* C16H10HgN4O2 (P-1), at 3 GPa: r²SCAN+D3(BJ) conduction-band effective mass 0.68 m₀
* beta-vanadium(V) oxide: rev-vdW-DF2 (remark: doubtful) conduction-band effective mass 1.03 m₀
* Al5NPAs3 (Imm2, No. 44), on the lattice of Ga5NPAs3: DFT-PBEsol conduction-band effective mass 0.16 m₀
* MgZn2InGaO6 (Pm), +0.5% biaxial strain in the (001) plane: DFT-PBEsol conduction-band effective mass 0.19 m₀
* PbHfSiO5 (C2/c), -1.5% biaxial strain in the (100) plane: DFT-PBEsol (remark: doubtful) conduction-band effective mass 1.40 m₀
* zircon-type gadolinium vanadate: DFT-PBEsol conduction-band effective mass 1.03 m₀
* zinc-blende cadmium sulphide, +0.75% shear strain between [110] and [001]: TASK conduction-band effective mass 0.21 m₀; vs measured: unstrained CdS (P63mc): electron mass 0.2 m_e (at Γ)
* LiNCO (R-3, No. 148): r²SCAN+D3(BJ) (remark: doubtful) conduction-band effective mass 3.41 m₀
* Al6GaP4As3 (R3m, No. 160), +1.6% biaxial strain in the (0001) plane, other dimensions held: DFT-PBEsol conduction-band effective mass 0.34 m₀
* C16H10HgN4S4 (C2, No. 5): r²SCAN+D3(BJ) (remark: doubtful) conduction-band effective mass 0.70 m₀
* Ba2CdSe2F2 (P-4m2, No. 115): TASK conduction-band effective mass 0.40 m₀
* PbCdSe2 (P3m1, No. 156): hybrid DFT (HSE06) conduction-band effective mass 0.25 m₀
* N-niobium(V) oxide (C2/m, No. 12), +2% biaxial strain in the (001) plane: HISS conduction-band effective mass 0.82 m₀; vs measured: Nb2O5 (α): electron mass 4 m_e (oxygen-deficient, n-type, Seebeck effect)
* Mg2RuH6 (Fm-3m): DFT-PBEsol conduction-band effective mass 0.69 m₀
* SeO2 (P212121), +3.6% shear strain between [100] and [001]: SCAN conduction-band effective mass 1.23 m₀
* Ag3PSe4 (Pmn2_1, No. 31), +1.6% biaxial strain in the (100) plane, other dimensions held: DFT (r2SCAN) conduction-band effective mass 0.17 m₀
* Ca6HfS8 (Fm-3m, No. 225): DFT-PBEsol conduction-band effective mass 0.52 m₀
* C5H8BrIN2OTe (P-1, No. 2): rVV10 (remark: doubtful) conduction-band effective mass 3.93 m₀
* KLiMg3O4 (Cm): PBEsol+D3 conduction-band effective mass 0.38 m₀
* wurtzite aluminum arsenide, +2% uniaxial strain along [0001]: PBEsol+D3 conduction-band effective mass 0.28 m₀; vs measured: unstrained AlAs (F-43m): electron mass 0.71 m_e (density-of-states, X minimum)
* Cs2NiBrCl5 (I4mm, No. 107): DFT-PBEsol (remark: doubtful) conduction-band effective mass 0.97 m₀
* K2CdTiO4 (I-4, No. 82), +3.38% shear strain between [001] and [110]: DFT-PBEsol conduction-band effective mass 0.67 m₀
* Pb3MgSe4 (R-3m, No. 166), +0.75% uniaxial strain along [1-100]: DFT (r2SCAN) conduction-band effective mass 0.25 m₀
* ZnSnAsP (I212121), +2.4% uniaxial strain along [100]: hybrid DFT (HSE06) conduction-band effective mass 0.07 m₀
* AsOF (P2_1, No. 4): rev-vdW-DF2 conduction-band effective mass 1.21 m₀
* AlGa3Si4O14 (P1): DFT (r2SCAN) conduction-band effective mass 0.42 m₀
* BTe (Fmm2): rev-vdW-DF2 (remark: doubtful) conduction-band effective mass 0.30 m₀
* HfZr2S3Se3 (Cm, No. 8), +0.8% biaxial strain in the (001) plane: rev-vdW-DF2 (remark: doubtful) conduction-band effective mass 0.59 m₀
* Be8CoIrAl2 (P-4m2, No. 115): DFT-PBEsol (remark: doubtful) conduction-band effective mass 0.38 m₀
* La3CuPbS7 (P6_3, No. 173): DFT-PBEsol conduction-band effective mass 0.65 m₀
* cadmium metastannate (CdSnO3) (R-3c, No. 167): DFT (LDA) conduction-band effective mass 0.13 m₀
* ZrTiPd2Si2 (R3m, No. 160), +2.4% biaxial strain in the (11-20) plane: DFT (LDA) (remark: doubtful) conduction-band effective mass 0.82 m₀